YPSe2S2 [P-1] by r2SCAN+rVV10 => rms displacement u_rms of Se along [100] at T = 298 K 0.118 Å, √⟨u_b²⟩ of Se at 298 K 0.126 Å, rms displacement of Se along c at 298 K 0.140 Å, rms displacement u_rms of S along [100] at T = 298 K 0.119 Å, √⟨u_b²⟩ of S at 298 K 0.138 Å, rms displacement of S along c at 298 K 0.135 Å